First-principles data

Within r2SCAN, Zr<sub>2</sub>HfCa<sub>3</sub>N<sub>6</sub> in C2/m, monoclinic is found to have an energy separation between the two highest valence bands of 0.00 eV.